DFT results

| Formula | Space group | Case | measured | Functional | Remark | Result |
|---|---|---|---|---|---|---|
| D03 LaMg3 | - | - | - | SCAN | doubtful | average Fermi velocity 5.964 10⁵ m/s |
| zirconium monotelluride | No. 187 | - | - | WC | - | average Fermi velocity 2.805 10⁵ m/s |
| ZrTaCu2 | No. 187 | - | - | WC | doubtful | average Fermi velocity 3.382 10⁵ m/s |
| Ag | Fm-3m | +0.75% biaxial strain in the (001) plane | unstrained Ag (Fm-3m): plasma energy 9.2 eV (Drude plasma energy), plasma energy 9.2 eV (optical constants), plasma energy 9.01 eV | DFT (PBEsol) | - | average Fermi velocity 14.11 10⁵ m/s; directionally averaged bare plasma frequency 9.190 eV; free-carrier plasma energy in the ab plane 9.189 eV; ħω_p,c 9.190 eV; ρ_0λ averaged over transport directions 8.351 10⁻¹⁶ Ω m²; product of resistivity and electron mean free path in the ab plane 8.341 10⁻¹⁶ Ω m² |
| RhCuAl2 | No. 156 | - | - | optB88-vdW | - | average Fermi velocity 5.455 10⁵ m/s |
| L11 PtCu | No. 166 | - | - | DFT (PBE) | - | average Fermi velocity 7.272 10⁵ m/s; directionally averaged bare plasma frequency 7.053 eV; free-carrier plasma energy in the ab plane 7.878 eV; ħω_p,c 5.012 eV; ρ_0λ averaged over transport directions 8.216 10⁻¹⁶ Ω m²; product of resistivity and electron mean free path in the ab plane 6.729 10⁻¹⁶ Ω m² |
| InSbNAs | No. 156 | keeping the InGaNAs lattice | - | DFT (PBEsol) | doubtful | average Fermi velocity 6.007 10⁵ m/s |
| TaGa3 | I4/mmm | - | - | DFT (PBE) | doubtful | average Fermi velocity 3.730 10⁵ m/s |
| MoWC2 | No. 164 | - | - | DFT (PBEsol) | doubtful | average Fermi velocity 3.608 10⁵ m/s |
| TaMoW2 | No. 123 | - | - | vdW-DF-cx | doubtful | average Fermi velocity 7.940 10⁵ m/s |
| epsilon-titanium(II) hydride | - | 3 GPa | - | DFT (LDA) | doubtful | average Fermi velocity 2.676 10⁵ m/s |
| alpha-zirconium | - | -1.2% [11-20] uniaxial strain | - | DFT (PBEsol) | doubtful | average Fermi velocity 2.961 10⁵ m/s |
| L12 trinickel silicide | - | - | - | DFT (r2SCAN) | - | average Fermi velocity 1.714 10⁵ m/s; directionally averaged bare plasma frequency 1.977 eV; ρ_0λ averaged over transport directions 22.62 10⁻¹⁶ Ω m² |
| NiAs-type nickel monotelluride | - | - | - | PW91 | doubtful | average Fermi velocity 4.826 10⁵ m/s |
| SiPt | Pmma | - | - | DFT (PBE) | doubtful | average Fermi velocity 6.429 10⁵ m/s |
| B2 ZrRu | - | under biaxial strain of +3% in the (001) plane | - | DFT (r2SCAN) | doubtful | average Fermi velocity 5.904 10⁵ m/s |
| L12 AuCu3 | No. 221 | 8 GPa | - | vdW-DF2 | doubtful | average Fermi velocity 9.124 10⁵ m/s |
| ZrAl2 | P6/mmm | - | - | DFT (PBEsol) | - | average Fermi velocity 6.239 10⁵ m/s; Hill shear modulus 71.32 GPa; E_Hill 176.9 GPa; elastic stiffness constant C11 204.9 GPa; elastic stiffness constant C12 73.52 GPa; elastic stiffness constant C13 71.70 GPa |
| L12 TiPd3 | No. 221 | keeping the TiZn3 lattice | - | DFT (PBE) | - | average Fermi velocity 2.404 10⁵ m/s |
| Hf2CO | No. 160 | keeping the Hf2CN lattice | - | AM05 | doubtful | average Fermi velocity 3.396 10⁵ m/s |
| NbTaMo2 | Cmmm | - | - | DFT (PBE) | doubtful | average Fermi velocity 5.829 10⁵ m/s |
| cubic rhenium(VI) oxide | - | -0.75% [110] uniaxial strain | - | DFT (PBE) | - | average Fermi velocity 8.706 10⁵ m/s |
| hexagonal close-packed rhenium | - | (0001) plane strained biaxially by +2.4%, remaining dimensions unchanged | - | DFT (r2SCAN) | doubtful | average Fermi velocity 4.595 10⁵ m/s |
| AgCuSn2 | No. 25 | - | - | DFT (PBE) | doubtful | average Fermi velocity 9.308 10⁵ m/s |